MgNiGeO4 [Imma, orthorhombic] by r²SCAN+U+rVV10 => mass per unit volume 5.25 g/cm^3, decomposition energy (negative if stable) -8 meV atom⁻¹
Li2Cu7NbV2Te12 [Cmm2, orthorhombic] by DFT (r2SCAN) => average volume per atom 27.1 A^3/atom
Mg3Pd6Sn [P4/mmm], (001) surface by DFT (PBEsol) => E_surf 1.55 J/m2
Sc3ZrAu4 [Im-3m, cubic], element: Au by DFT (r2SCAN) => average screening contribution to the Au 4f7/2 shift -0.15 eV